formula; symmetry; system; theory; remark; VBM depth below vacuum [eV]
LaCuTeS; #14; (011)-oriented surface, Cu-terminated, with Te beneath, from the bulk band edges; HSE06; -; 4.72
Mg₆Sn₂Ge; #71; (001)-oriented surface, terminated by half a layer of Mg₂Ge, with Mg₂Sn beneath, from the bulk band edges; HSE06; -; 3.64
Sr₂GaNbO₆; #87; (101)-oriented surface, terminated by half a layer of Ga, with O beneath, from the bulk band edges; HSE06; -; 5.80
Cu₃In₂GaSe₆; #5; (001)-oriented surface, CuInSe-terminated, with Se beneath, from the bulk band edges; HSE06; -; 5.60
CoSi₃P₃; #4; (001)-oriented surface, Si-terminated, with SiP beneath, from the bulk band edges; HSE06; -; 5.50
Zn₃Sn₂O₇; #36; (110)-oriented surface, O-terminated, with Zn beneath, from the bulk band edges; r2SCAN; -; 7.60
Ag₂HfTe₃; #12; (100)-oriented surface, Ag-terminated, with Te beneath, from the bulk band edges; r2SCAN+rVV10; -; 4.71
Ruddlesden-Popper SrLa2Al2O7; I4/mmm; (101) surface, ending in half a plane of Sr over O, from the bulk band edges; HSE06; -; 4.49
Ba₅Mo₂O₁₀; #9; (010)-oriented surface, terminated by half a layer of Ba₄O₂, with O beneath, from the bulk band edges; HSE06; -; 2.31
calcite-type ScBO₃; -; (01-12)-oriented surface, terminated by half a layer of BO, with O beneath, from the bulk band edges; r2SCAN; -; 8.34
Ag2FeSnSe4; Pmn21; (110) surface, ending in Sn over Se, from the bulk band edges; HSE06; -; 6.01
Ag₃In₂(PO₄)₃; #15; (100)-oriented surface, O-terminated, with O and Ag₃P beneath, from the bulk band edges; r2SCAN; -; 6.08
In₄Te₃; #58; (100)-oriented surface, In-terminated, with InTe₃ beneath, from the bulk band edges; HSE06; -; 5.19
Sr₃Fe₂O₅Cl₂; #139; (001)-oriented surface, Cl-terminated, with Sr beneath, from the bulk band edges; r2SCAN+U; -; 5.99
AgBi₃O₂(PO₄)₂; #1; (001)-oriented surface, O-terminated, with BiO beneath, from the bulk band edges; HSE06; -; 7.09
Zn₂MoO₄(SeO₃); #4; (001)-oriented surface, OSe-terminated, with 2 O beneath, from the bulk band edges; HSE06; -; 8.36
bismite (Bi₂O₃); -; (010)-oriented surface, O-terminated, with Bi beneath, from the bulk band edges; HSE06; -; 5.67
rocksalt SrO; -; (110)-oriented surface, terminated by half a layer of SrO, with SrO beneath, from the bulk band edges; r2SCAN; -; 4.00
CuFeO(PO₄); #62; (001)-oriented surface, terminated by 2 O, with Fe beneath, from the bulk band edges; r2SCAN+U; -; 6.37
Lu2CdS4; Fd-3m; (111) surface, ending in half a plane of Lu over Cd, from the bulk band edges; r2SCAN; -; 4.87
Cd₃O₂S; #9; (010)-oriented surface, CdO-terminated, with S beneath, from the bulk band edges; HSE06; -; 6.65
Tl4V2O7; P-3m1; (0001) surface, ending in Tl over 3 O, from the bulk band edges; HSE06; -; 5.40
BiGaTeO₆; #149; (10-10)-oriented surface, Ga-terminated, with 2 O beneath, from the bulk band edges; HSE06; -; 7.17
Sr₃(AsO₄)₂; #166; (01-12)-oriented surface, O-terminated, with Sr, O and As beneath, from the bulk band edges; HSE06; -; 7.56
orthorhombic LaS₂; -; (100)-oriented surface, terminated by half a layer of S, with half a layer of S, LaS, LaS and S beneath, from the bulk band edges; HSE06; -; 5.73
Ruddlesden-Popper K₃Zn₂F₇; -; (101)-oriented surface, terminated by half a layer of K, with F, K and F beneath, from the bulk band edges; r2SCAN; -; 5.83
BaCaAg₂As₂; #164; (0001)-oriented surface, terminated by half a layer of Ba, with As beneath, from the bulk band edges; r2SCAN+rVV10; The ionisation energy lies outside the usual range, so it may be wrong; 1.42
melilite-type Sr₂MgSi₂O₇; -; (001)-oriented surface, terminated by 2 Sr, with 2 O beneath, from the bulk band edges; HSE06; -; 4.22
LuNiO₃; #14; (001)-oriented surface, terminated by half a layer of O, with Ni beneath, from the bulk band edges; r2SCAN; -; 5.60
Mg4CdTe5; P3m1; (10-10) surface, ending in Mg5Te5 over Mg3Cd2Te5, from the bulk band edges; r2SCAN+rVV10; -; 5.81
alpha-NbO(PO₄); -; (001)-oriented surface, terminated by O (out of NbO), with Nb (out of NbO) and 4 O beneath, from the bulk band edges; HSE06; -; 10.16
HfV₂O₆; #12; (001)-oriented surface, O-terminated, with V beneath, from the bulk band edges; r2SCAN+U; -; 5.44